## interstitial H in amorphous In-Si oxide (In:Si = 14:1), 152-atom sample no. 3
r2SCAN + transition-state theory results
remark: a learned potential made the glass; the activation energy is too high, to judge by measurements on In-Ga-Zn oxides
log D (base 10, D in cm²/s) for the +1 charge state at 100 °C: -18.8
log D (base 10, D in cm²/s) for the +1 charge state at 200 °C: -15.0
log D (base 10, D in cm²/s) for the +1 charge state at 300 °C: -12.6
log D (base 10, D in cm²/s) for the +1 charge state at 400 °C: -10.9